First-principles data

* NASICON-type NaMo2(PO4)3: r²SCAN+rVV10 formation energy -2.30 eV/atom